Calculated properties

DFT-LDA predicts that the point defect Se_S[0] (site 3 of 3) in Pb₆S₅Se in P2/m, monoclinic (24-atom cell, from the pure elements) has a defect formation enthalpy ΔHf of 0.21 eV. r2SCAN+SOC gives the point defect V_C[0] (site 2 of 3) in ZrTa₄C₅ in R3̄m, rhombohedral (40-atom cell, from the pure elements) (remark: doubtful: it includes the strain energy of another functional's geometry) a defect formation enthalpy ΔHf of 1.34 eV. DFT-LDA predicts that a neutral As-on-P antisite in B12AsP in R3m (56-atom cell, from the pure elements) (remark: doubtful: it includes the strain energy of another functional's geometry) has a defect formation enthalpy ΔHf of 0.78 eV. DFT (PBE) gives a neutral S-on-Te antisite in Ce2S2Te in P-3m1 (30-atom cell, from the pure elements) a defect formation enthalpy ΔHf of -0.27 eV. DFT (PBE) gives the point defect V_Si[0] (site 2 of 3) in GeSi₅ in I4̄m2, tetragonal (30-atom cell, Ge-rich) a defect formation enthalpy ΔHf of 3.69 eV. DFT (PBE) gives the point defect V_Ge[0] (site 1 of 4) in GeSi₂ in Cm, monoclinic (36-atom cell, Ge-rich) a defect formation enthalpy ΔHf of 3.02 eV. DFT (PBEsol) predicts that the point defect V_P[0] in MoNiP₂ in P3̄m1, trigonal (under +0.8% of biaxial strain in the (0001) plane (on the ordered crystal's own axes), 36-atom cell, from the pure elements) has a defect formation enthalpy ΔHf of 1.87 eV. DFT-LDA predicts that a neutral S vacancy (next to 3 W) in NbWS4 in P-6m2 (24-atom cell, from the pure elements) (remark: doubtful: it includes the strain energy of another functional's geometry) has a defect formation enthalpy ΔHf of 4.12 eV.